crystal & symmetry & case & method & calculated minimum direct energy gap [eV] \\
\hline
trigonal Sn$_{4}$TeS$_{3}$Se$_{4}$ & P3m1, #156 & 2D sheet, 1 layer thick & optB86b-vdW & 0.730 \\
trigonal ZrCs$_{2}$F$_{6}$ & P-3m1, #164 & - & PBE & 7.273 \\
orthorhombic SrCsBr$_{3}$ & Pnma, #62 & - & HSE06@PBE & 5.869 \\
Y2OTe2 & P-6m2 & (11-20) surface, 6.0 Å film & HSE06@PBE & 1.654 \\